compound; system; functional; remark; result
gas-phase protolysis Ir(EtCp)(chd) + CH3OH → Ir(CH3O)(chd) + EtCpH; EtCpH: 1-ethylcyclopentadiene, chd: 1,3-cyclohexadiene; PBE0-D3(BJ)//ωB97X-D3(BJ); "the same calculation in ωB97M-V missed its lab check on activation energies; the saddle lies below the separated products; part of the path wasn't followed, so the barrier may be higher"; activation enthalpy at 298 K (from separated reactants, singlet path) 131.3 kJ/mol
gas-phase reaction HfCl4 + Si(CH3)(OSiH3)3 → Hf(CH3)Cl3 + SiCl(OSiH3)3; "second reactant: a molecular model of a methyl; surface modeled: a low-k organosilicate"; ωB97M-V//ωB97X-D3(BJ); "not checked against measurements; another of the model's groups binds in the highest saddle, which may lie too low"; activation enthalpy at 298 K (from separated reactants, singlet path) 118.3 kJ/mol
the gas-phase reaction Sn(NiPr2)4 → SnH(NiPr2)3 + iPrN=CMe2; -; ωB97M(2)//PBE0-D3(BJ); not checked against measurements; activation enthalpy at 298 K (one step) 244.8 kJ/mol
gas-phase reaction SbH2(nPr) → SbH3 + propene; -; ωB97M-V//PBE0-D3(BJ); not checked against measurements; "activation enthalpy at 298 K (one step) 254.0 kJ/mol; Gibbs energy of activation at 298 K and 1 bar (one step) 253 kJ/mol; Gibbs energy of activation at 500 K and 1 bar (one step) 252 kJ/mol; Gibbs energy of activation at 700 K and 1 bar (one step) 250 kJ/mol"
gas-phase reaction ZnH(vinyl) → ZnH2 + C2H2; -; r²SCAN-D4//PBE0-D3(BJ); not checked against measurements; activation enthalpy at 298 K (one step) 210.8 kJ/mol
gas-phase reaction ZnH(OiPr) → Zn + iPrOH; -; CCSD(T)//PBE0-D3(BJ); not checked against measurements; activation enthalpy at 298 K (one step) 258.0 kJ/mol
the gas-phase reaction In(OMe)3 → InH(OMe)2 + HCHO; -; ωB97M-V//PBE0-D3(BJ); not checked against measurements; "activation enthalpy at 298 K (one step) 133.0 kJ/mol; Gibbs energy of activation at 298 K and 1 bar (one step) 137 kJ/mol; Gibbs energy of activation at 500 K and 1 bar (one step) 138 kJ/mol; Gibbs energy of activation at 700 K and 1 bar (one step) 139 kJ/mol"
gas-phase reaction ZnMe(iBu) → ZnHMe + Me2C=CH2; -; CCSD(T)//PBE0-D3(BJ); not checked against measurements; activation enthalpy at 298 K (one step) 175.7 kJ/mol
gas-phase reaction TeH(NEtMe) → Te + HNEtMe; -; CCSD(T)//PBE0-D3(BJ); "not checked against measurements; the products need a change of spin"; activation enthalpy at 298 K (one step) 129.2 kJ/mol
gas-phase reaction AlH(CH3)F → Al(CH2)F + H2; -; ωB97M-V//PBE0-D3(BJ); this method missed its lab check on main-group barriers; activation enthalpy at 298 K (one step) 319.7 kJ/mol
gas-phase reaction WCl5 + Si(OH)(OSiH3)3 → W(OH)Cl4 + SiCl(OSiH3)3; "second reactant: a molecular model of a lone silanol; surface modeled: silica"; ωB97M-V//ωB97X-D3(BJ); "not checked against measurements; strong spin-orbit coupling is left out"; activation enthalpy at 298 K (from separated reactants, doublet path) 18.3 kJ/mol
gas-phase reaction AlCp3 + H2O → AlCp2(OH) + CpH; -; ωB97M-V//PBE0-D3(BJ); "not checked against measurements; the reactants first form a complex; the barrier from the reactants' complex may be much higher"; "activation enthalpy at 298 K (one step, from separated reactants) -32.8 kJ/mol; Gibbs energy of activation at 298 K and 1 bar (one step, from separated reactants) 19 kJ/mol; Gibbs energy of activation at 500 K and 1 bar (one step, from separated reactants) 54 kJ/mol; Gibbs energy of activation at 700 K and 1 bar (one step, from separated reactants) 88 kJ/mol"